With WC, we obtain for Pd₆AuAg (P4/mmm) (remark: doubtful) a density of states within about 0.2 eV of the Fermi level of 1.080 states/eV per atom.

Calculations on W₂N₃Br₃ (Pm) (in the unit cell of W₂N₃I₃) with rVV10 yield a density of states within about 0.2 eV of the Fermi level of 0.477 states/eV per atom.

Calculations on In₅N₃As₂ (I4/mmm) with OFR2 yield a density of states within about 0.2 eV of the Fermi level of 0.438 states/eV per atom.

Calculations on Y₄LuP₅ (I4/m) (under biaxial strain of +2% in the (001) plane) with WC yield a density of states within about 0.2 eV of the Fermi level of 0.108 states/eV per atom.

Calculations on Mn₃Fe₃PtCo (P4mm) with BEEF-vdW (remark: doubtful) yield a density of states within about 0.2 eV of the Fermi level of 1.247 states/eV per atom, a spin polarisation near the Fermi level of -10.53 % and a largest spin moment on one atom of 2.207 μB.

With DFT-PBEsol, we obtain for Au2In2Sb (P-3m1) (+2% biaxial strain in the (0001) plane) a density of states within about 0.2 eV of the Fermi level of 0.431 states/eV per atom and a mean in-plane stress, positive in tension of 1.015 GPa.

Calculations on SnSi₈C (R3m) (ε_[112̄0] = -1.6%, uniaxial) with GFN1-xTB (tight binding) yield a density of states within about 0.2 eV of the Fermi level of 0.149 states/eV per atom.

Calculations on Cu₂InBi (Pmm2) with DFT-PBEsol yield a density of states within about 0.2 eV of the Fermi level of 0.349 states/eV per atom and a mean Fermi velocity of 9.435 10⁵ m/s.

Calculations on 6R-TaSe₂ ((0001) in-plane biaxial strain of +1%, no out-of-plane cell relaxation) with HSE06+D3(BJ) yield a density of states within about 0.2 eV of the Fermi level of 0.495 states/eV per atom.

Calculations on Nb₅Ir (Cmmm) (at 8 GPa) with DFT (LDA) yield a density of states within about 0.2 eV of the Fermi level of 0.586 states/eV per atom.

With TPSS, we obtain for AgCuBi (I4/mmm) (ε_[100] = +1.2%, uniaxial) a density of states within about 0.2 eV of the Fermi level of 0.446 states/eV per atom.

With AM05, we obtain for FeV₂InN (P4/mmm) a density of states within about 0.2 eV of the Fermi level of 0.918 states/eV per atom, a spin polarisation near the Fermi level of -23.26 % and a largest spin moment on one atom of 1.771 μB.

Calculations on Au₂AgSn₄ (R3̄m) (at 6 GPa) with rMS-RPBEl yield a density of states within about 0.2 eV of the Fermi level of 0.370 states/eV per atom.

Calculations on TiPdNiAl (P6̄m2) (under biaxial strain of +2% in the (101̄0) plane) with vdW-DF2 (remark: doubtful: the differences between the cells may be largely numerical noise or rounding) yield a density of states within about 0.2 eV of the Fermi level of 0.798 states/eV per atom.

With r2SCAN+D3(BJ), we obtain for GeBiSe (C2/m) (in the unit cell of GeSbSe) a density of states within about 0.2 eV of the Fermi level of 0.065 states/eV per atom.

Calculations on MgScSi₆ (P4/mmm) (in the unit cell of MgScGa₆) with DFT-HSE06 yield a density of states within about 0.2 eV of the Fermi level of 0.296 states/eV per atom.

With DFT-HSE06, we obtain for KS₈ (C2/m) (at 1.5 GPa) a density of states within about 0.2 eV of the Fermi level of 0.287 states/eV per atom.

With HISS, we obtain for Hf₄TaC₅ (I4/m) a density of states within about 0.2 eV of the Fermi level of 0.121 states/eV per atom.

Calculations on HfGe2 (Cmcm) (+3% uniaxial strain along [100]) with DFT-r2SCAN yield a density of states within about 0.2 eV of the Fermi level of 0.269 states/eV per atom, an energy relative to the unstrained cell of 7.763 meV/atom and a uniaxial stress, positive in tension of 4.810 GPa.

Calculations on Ga₂NP (R3m) (at 8 GPa) with r2SCAN+D4 yield a density of states within about 0.2 eV of the Fermi level of 0.056 states/eV per atom.

Calculations on GdHgGa (P6₃/mmc) with SCAN+rVV10 yield a density of states within about 0.2 eV of the Fermi level of 0.356 states/eV per atom, a spin polarisation near the Fermi level of 7.76 % and a largest spin moment on one atom of 7.035 μB.

Calculations on CrFe₂Ni₅ (I4/mmm) (under biaxial strain of -2% in the (001) plane) with SCAN+rVV10 yield a density of states within about 0.2 eV of the Fermi level of 0.854 states/eV per atom, a spin polarisation near the Fermi level of -2.97 % and a largest spin moment on one atom of 2.776 μB.

With DFT-r2SCAN, we obtain for MnIr₃Al₂ (P3̄m1) (at 5 GPa) a density of states within about 0.2 eV of the Fermi level of 0.326 states/eV per atom, a spin polarisation near the Fermi level of 64.78 % and a largest spin moment on one atom of 3.643 μB.

Calculations on Nb₅Pd (Cmmm) with rVV10 yield a density of states within about 0.2 eV of the Fermi level of 0.865 states/eV per atom.